{"compound": "Sr2TiCrO6", "space_group": "P4/mmm", "method": "DFT (PBE)", "lattice constant a [Å]": 3.890, "lattice constant c [Å]": 7.807, "density [g/cm³]": 5.215, "mean distance to the nearest neighbour [Å]": 2.097, "shortest distance from Cr to its first shell of neighbours [Å]": 1.924, "longest distance from Cr to its first shell of neighbours [Å]": 1.945}
{"compound": "trigonal PbHgTe2 (lead mercury telluride)", "space_group": "P3m1", "method": "PET-OMat-S+D3(BJ) (machine-learned potential)", "volume [Å³/atom]": 37.5}
{"compound": "trigonal Na2CoGaO4 (sodium cobalt gallium oxide)", "space_group": "P-3m1", "method": "SevenNet-0 (machine-learned potential)", "elastic constant C44 [GPa]": 29.04, "Poisson's ratio (Hill average)": 0.299, "longitudinal speed of sound in a polycrystal [km/s]": 5.497, "transverse speed of sound in a polycrystal [km/s]": 2.944, "elastic Debye temperature [K]": 445.4}
{"compound": "In2TeS", "space_group": "Fmmm", "system": "+0.8% uniaxial strain along [001]", "method": "DFT (r2SCAN)", "energy relative to the unstrained cell [meV/atom]": 0.184, "uniaxial stress, positive in tension [GPa]": 0.251}